Calculated properties

A (001) slab of AuIn (film thickness ~13 Å) was studied in GGA-PBEsol (remark: doubtful), where its density of electronic states g(E) within roughly 0.2 eV on either side of the Fermi level equals 0.367 states/eV per atom.
Within HSE, the (001) CaNiSi₂ surface (Cmcm, no. 63) (thickness t = 3.9 Å) is found to have a calculated E_g of 0.0 eV.
Within r²SCAN, Br substituting for Se (site 2 of 5) in Cd4Zn2Se5Te (P3m1) (1 in 15) is found to have a lattice parameter along the a axis of 4.287 Å, a cell parameter along the c axis of 21.31 Å, a ⟨d_NN⟩ (dopant site, 4-fold coordination) of 2.890 Å and a relative variation of the volume per atom of 1.774 %.
Ba4Sr8Mg3In (I4mm) was studied in PET-OMat-S (machine-learned potential), where its bulk modulus equals 13 GPa.
Within HSE, the (001) V₄Rh surface (C2/m, no. 12) (thickness t = 10.5 Å) is found to have a density of electronic states g(E) within roughly 0.2 eV on either side of the Fermi level of 0.709 states/eV per atom.
Within GGA-PBEsol, the (112̄0) Ca₂Zn₂SiGe surface (P6̄m2, no. 187) (thickness t = 6.3 Å) is found to have a density of electronic states g(E) within roughly 0.2 eV on either side of the Fermi level of 0.614 states/eV per atom.
Within HSE12s, the (100) surface of MnPt7Si2 (I4/mmm) (7.9 Å film) (remark: not the ground state) is found to have a density of electronic states g(E) within roughly 0.2 eV on either side of the Fermi level of 0.406 states/eV per atom, a spin polarization ratio near the Fermi energy of -17.15 % and a highest spin magnetic moment among all atomic sites of 4.630 Bohr magnetons.
Within r²SCAN, the (100) HfCo₂Al₅ surface (I4/mmm, no. 139) (thickness t = 9.8 Å) is found to have a density of electronic states g(E) within roughly 0.2 eV on either side of the Fermi level of 0.616 states/eV per atom.
Within r²SCAN, BaAuO₂ (R3̄m, no. 166) is found to have a formation energy of -1.5 eV/atom.
A Mo atom occupying a Si lattice site in chalcopyrite magnesium silicon diphosphide (1 in every 16 substituted) was studied in HSE, where its calculated width of the largest electronic gap close to E_F equals 1.441 eV, its calculated E_gap (HOMO-LUMO) equals 1.441 eV, its net spin magnetisation per cell equals 2 Bohr magnetons and its highest spin magnetic moment among all atomic sites equals 1.312 Bohr magnetons. In the lab, undoped MgSiP2 (chalcopyrite, I-42d) shows a band gap of 2.03 eV.
An In atom occupying a Sn lattice site in a sheet of SnSeTe (1 in every 8 substituted) was studied in SevenNet-l3i5 (machine-learned potential) (remark: doubtful: it includes the strain energy of another functional's geometry), where its substitution energy equals -0.3 eV.
A neutral Se-on-Te antisite (next to 4 Cd) in Cd5HgSe4Te2 (Cm) (36-atom cell, from the pure elements) was studied in r²SCAN, where its formation energy equals -0.5 eV.
A neutral Si vacancy (site 2 of 4) in Co3Ni3Si4 (Pmm2) (30-atom cell, from the pure elements) was studied in HSE (remark: doubtful: it includes the strain energy of another functional's geometry), where its formation energy equals 1.7 eV.
Within GGA-PBEsol, a Ru atom occupying a Fe lattice site in iron trialuminide (P4₂/mnm, no. 136) (1 in every 8 substituted) is found to have a calculated E_gap (HOMO-LUMO) of 0.000 eV.
Na2LiNb3Rh3In3 (Imm2) was studied in SevenNet-l3i5 (machine-learned potential) (remark: doubtful: it relaxed to a cell whose proportions differ from the given one's by over 8%), where its formation energy equals -0.1 eV/atom.
the (010) GeSi₃C₃Sn surface (Amm2, no. 38) (thickness t = 17.2 Å) was studied in GGA-PBEsol, where its work function φ equals 4.9 eV.